Calculated properties

r2SCAN run on K2LaYO4 (P2/m) finished: hole effective mass (harmonic mean over directions) = 1.222 m₀, median of the energy distribution of optical transitions = 9.419 eV
HLE17 run on HgF2 (Pnma) (remark: doubtful) finished: hole effective mass (harmonic mean over directions) = 5.911 m₀